First-principles data

formula, symmetry, method, n-type doping limit below the conduction-band bottom [eV], p-type doping limit above the valence-band top [eV]
K3Ta3O6(BO3)2, P-62m, "the study of doping limits (r²SCAN, against HSE06's band edges)", -0.14, 1.58